Formula  System  Method  Remark  Result
F-43m InP containing 6.1×10²⁰ cm⁻³ of Bi_P defects (3.12% of P sites)  periodically repeated neutral impurity, at the pure host's r2SCAN+rVV10 lattice constants, SOC not included  HSE06 on r2SCAN geometries  not checked against measurements  doped-to-undoped conduction band velocity ratio at the filling level for one electron per dopant, corrected for supercell band folding 1.01; spectral weight of the unfolded conduction band at the level corresponding to one electron per dopant 97 %; relative Bi weight in conduction-band states at the one-electron-per-dopant filling level 0.8 %; fraction of the conduction band on the replaced host atom prior to doping, at the filling level for one electron per dopant 1.3 %
InGaZnO4 in the R3m structure with 25% Si occupancy of the Zn positions (dopant density 3.1×10²¹ cm⁻³)  crystal with separate Ga and Zn layers, neutral dopants in a periodic supercell, undoped r2SCAN lattice parameters, without SOC  TASK on r2SCAN geometries  not checked against measurements  band velocity at E_F normalised to the undoped value after correction for band folding by the dopant array 0.91; unfolded spectral weight at the Fermi wave vector k_F 77 %; Si character of the band at the Fermi surface 1.6 %; host band weight on the substitution site before doping (at the Fermi surface) 1.9 %
B-doped Si (Fd-3m, 3.12 at.% substitutional B, 1.5×10²¹ cm⁻³)  regularly spaced neutral dopants, constrained to the pristine r2SCAN cell, no SO coupling  TASK on r2SCAN geometries  not checked against measurements  band velocity at E_F normalised to the undoped value after correction for band folding by the dopant array 1; unfolded spectral weight at the Fermi wave vector k_F 99 %; B character of the band at the Fermi surface 4.1 %; host band weight on the substitution site before doping (at the Fermi surface) 3.1 %
zinc-blende SiC (3C, F-43m) with 3.12% Sn substitution on the C sublattice (1.5×10²¹ dopants/cm³)  regularly spaced neutral dopants, constrained to the pristine r2SCAN cell, no SO coupling  LAK on r2SCAN geometries  not checked against measurements  doped-to-undoped conduction band velocity ratio at the filling level for one electron per dopant, corrected for supercell band folding 1.01; spectral weight of the unfolded conduction band at the level corresponding to one electron per dopant 79 %; relative Sn weight in conduction-band states at the one-electron-per-dopant filling level 5.2 %; fraction of the conduction band on the replaced host atom prior to doping, at the filling level for one electron per dopant 0.8 %